| Formula | Symmetry | System | Functional | Remark | Result | experiment |
|---|---|---|---|---|---|---|
| Ge7C | #25 | - | optB88-vdW | - | density of states within about 0.2 eV of the Fermi level 0.066 states/eV per atom | - |
| intermetallic FeAg2Al3Ga3 | #189 | on the lattice of FeZn2Al3Ga3 | r2SCAN meta-GGA | - | density of states within about 0.2 eV of the Fermi level 0.582 states/eV per atom | - |
| intermetallic BaAgGa3 | #107 | +3.38% shear strain between [001] and [100] | r2SCAN meta-GGA | - | density of states within about 0.2 eV of the Fermi level 0.401 states/eV per atom; energy relative to the unstrained cell 3.101 meV/atom; shear stress 1.208 GPa | - |
| TiFePd2 | I4/mmm | - | PBEsol+SOC | - | density of states within about 0.2 eV of the Fermi level 0.739 states/eV per atom; largest spin moment on one atom 2.620 μB; largest orbital moment on one atom, in size 0.077 μB | - |
| T′-lanthanum cuprate | - | +3.6% shear strain between [100] and [001] | r2SCAN meta-GGA | - | density of states within about 0.2 eV of the Fermi level 0.107 states/eV per atom; energy relative to the unstrained cell 2.727 meV/atom; shear stress 1.695 GPa | - |
| indium sulfide In3S4 | #65 | - | DFT (PBEsol) | - | density of states within about 0.2 eV of the Fermi level 0.135 states/eV per atom; shear modulus (Hill average) 34.18 GPa; Young's modulus (Hill average) 85.80 GPa; Poisson's ratio (Hill average) 0.255; longitudinal speed of sound in a polycrystal 4.547 km/s; transverse speed of sound in a polycrystal 2.607 km/s | - |
| silver iron phosphide AgFeP | #129 | at 1.5 GPa | HSE06 hybrid DFT | - | density of states within about 0.2 eV of the Fermi level 0.167 states/eV per atom | - |
| intermetallic MnFeZn4 | #71 | +3.38% shear strain between [100] and [001] | DFT (PBEsol) | - | density of states within about 0.2 eV of the Fermi level 0.561 states/eV per atom; spin polarisation near the Fermi level -43.19 %; largest spin moment on one atom 3.170 μB; energy relative to the unstrained cell 2.972 meV/atom; shear stress 2.103 GPa | - |
| manganese aluminum boride MnAlB | #12 | - | AM05 | - | density of states within about 0.2 eV of the Fermi level 0.238 states/eV per atom | - |
| TaNb2N3 | Immm | at 6 GPa | WC | - | density of states within about 0.2 eV of the Fermi level 0.451 states/eV per atom | - |
| intermetallic Sc2FeAl4Sn2 | #139 | - | r2SCAN meta-GGA | - | density of states within about 0.2 eV of the Fermi level 0.287 states/eV per atom; shear modulus (Hill average) 48.87 GPa; Young's modulus (Hill average) 124.2 GPa; elastic constant C11 183.2 GPa; elastic constant C12 42.08 GPa; elastic constant C13 44.78 GPa | - |
| intermetallic PtCu | #221 | - | vdW-DF3-opt1 | - | density of states within about 0.2 eV of the Fermi level 1.273 states/eV per atom; mean Fermi velocity 2.896 10⁵ m/s | - |
| intermetallic Hf3In2 | #166 | - | DFT (PBEsol) | - | density of states within about 0.2 eV of the Fermi level 0.974 states/eV per atom | - |
| intermetallic CrCo2 | #8 | - | DFT (PBEsol) | - | density of states within about 0.2 eV of the Fermi level 1.307 states/eV per atom; spin polarisation near the Fermi level 3.85 %; largest spin moment on one atom 0.472 μB | - |
| Cs2CrBr6 | Fm-3m | +3% uniaxial strain along [110], other dimensions held | MS-B86bl | - | density of states within about 0.2 eV of the Fermi level 1.713 states/eV per atom; spin polarisation near the Fermi level 52.41 %; largest spin moment on one atom 2.819 μB | - |
| Sr2Pd3AuBi4 | P-4m2 | - | MS-B86bl | - | density of states within about 0.2 eV of the Fermi level 0.424 states/eV per atom | - |
| intermetallic PtCd3 | #139 | - | DFT (PBEsol) | - | density of states within about 0.2 eV of the Fermi level 0.289 states/eV per atom; mean Fermi velocity 10.04 10⁵ m/s; shear modulus (Hill average) 34.28 GPa; Young's modulus (Hill average) 93.70 GPa; elastic constant C11 142.2 GPa; elastic constant C12 115.5 GPa | - |
| intermetallic PdCu5Sn2 | #25 | - | TPSS | - | density of states within about 0.2 eV of the Fermi level 0.305 states/eV per atom | - |
| MnCu3Te4 | P-42m | on the lattice of MnFe3Te4 | DFT (PBEsol) | - | density of states within about 0.2 eV of the Fermi level 0.494 states/eV per atom; spin polarisation near the Fermi level 17.75 %; largest spin moment on one atom 3.015 μB; orbital moment of the most magnetic element 0.074 μB | - |
| silver thulium sulfide AgTmS2 | #166 | - | r2SCAN meta-GGA | - | density of states within about 0.2 eV of the Fermi level 0.520 states/eV per atom; mean Fermi velocity 1.088 10⁵ m/s; spin polarisation near the Fermi level -79.34 %; largest spin moment on one atom 1.761 μB | - |
| Hf6CoS2 | P-62m | - | r2SCAN meta-GGA | - | density of states within about 0.2 eV of the Fermi level 0.485 states/eV per atom | - |
| intermetallic Co2WAl2 | #139 | - | DFT-LDA | - | density of states within about 0.2 eV of the Fermi level 1.381 states/eV per atom; spin polarisation near the Fermi level -38.62 %; largest spin moment on one atom 0.469 μB | - |
| L12 FePt3 | - | -0.8% uniaxial strain along [111] | mBEEF | not the ground state | density of states within about 0.2 eV of the Fermi level 0.832 states/eV per atom; mean Fermi velocity 4.142 10⁵ m/s; spin polarisation near the Fermi level -21.47 %; largest spin moment on one atom 3.488 μB; energy relative to the unstrained cell 0.841 meV/atom; uniaxial stress, positive in tension -2.449 GPa | unstrained FePt3 (Cu3Au type, Pm-3m): ordered moment = 3.3 μB (for Fe, 0 K, saturation moment) |
| titanium cobalt nickel silicide TiCo2NiSi5 | #156 | - | DFT-LDA | - | density of states within about 0.2 eV of the Fermi level 0.425 states/eV per atom | - |